Computed values

GGA-PBE run on Al4PbSrTe8 (P422, #89) finished: mean electron mass = 0.27 electron masses
r²SCAN run on β-trisilicon tetranitride, at 9 GPa finished: mean electron mass = 0.49 electron masses [experimental value: Si3N4 (amorphous): electron mass 0.5 m_e (film, approximate value)]